Computed values

An ordered monolayer of the phosphonic acid C11H25O3P (R-PO(OH)2 → RPO3H* + H*, R = undecyl, H* on a surface anion) on pristine AlN(10-10) was studied in rev-vdW-DF2 (remark: this kind of calculation missed its lab check; at one density or more, protons moved, so the layer isn't quite the equation's product; at one density or more, the molecules pull a cation off the surface, and may etch it), where its molecular areal density of lowest energy per molecule (candidates 2.59, 3.24 and 4.32) equals 3.24 molecules/nm².